Calculated properties

- AlN (aluminum nitride), defect pair of a N vacancy and Ga on the Al site, charge +1, atom: Ga with 3 N at 1.96 to 1.97 Å, part of the defect: PBEsol ΔSCF on r2SCAN geometries (remark: such values missed their lab check, which had only other elements) Ga 2p BE shift referenced to the gallium-on-aluminum defect with charge 0 0.50 eV
- amorphous Al2O3 on amorphous In3GaZn2O8, Ga atom (bonded to 4 O at 1.81 to 1.90 Å; 0.4 Å into the amorphous In3GaZn2O8 from the interface) in a stack: HSE06 ΔSCF (remark: atoms' shifts narrowly missed their lab check; one small model of the interface) Ga 2p chemical shift from the average binding energy in the bulk-like region of the amorphous In$_{3}$GaZn$_{2}$O$_{8}$ -0.07 eV
- β-Ga$_{2}$O$_{3}$, defect pair of an O interstitial and Sn on the Ga site, charge -1, on the O site with 3 Ga at 1.84 to 1.94 Å and the Ga site with 6 O at 1.94 to 2.07 Å, atom: Ga with 5 O at 1.86 to 1.96 Å, 2.0 Å from the defect: r2SCAN ΔSCF (remark: such values missed their lab check, which had only other elements) gallium 2p core-electron binding energy minus its value at the same site in the defect-free lattice -0.68 eV, Ga 2p core-level shift with respect to the site-averaged pristine bulk value -0.64 eV, initial-state term of ΔE$_{B}$(Ga 2p) (defective minus perfect crystal, same site) -0.66 eV, screening contribution to the Ga 2p binding-energy shift with respect to the corresponding site in the pristine crystal -0.02 eV
- amorphous Ga-Zn oxide (Ga:Zn = 1:5), Ga atom (neighbours O at 1.80, 1.83, 1.85 and 1.86 Å; nearest metal Zn at 2.76 Å), defect-free, quenched sample 1: LAK ΔSCF on r2SCAN geometries (remark: not checked against measurements; a learned potential made the glass) ΔE$_{B}$(Ga 2p) with respect to the pristine-film Ga average -0.30 eV